[PBEsol on HSE06 geometries] bixbyite In2O3 (Ia-3), Be on In's site, charge 0, spin 1/2, on the In site with 6 O at a mean 2.19 Å, about C1 symmetry, nucleus: In with 6 O at 2.13 to 2.28 Å, 4.75 Å from the atom with the most spin (remark: a lower, rearranged state exists): ¹¹⁵In nuclear quadrupole coupling constant = -86.2 MHz, N↑ − N↓ in the atom's Voronoi cell = 0.002 electrons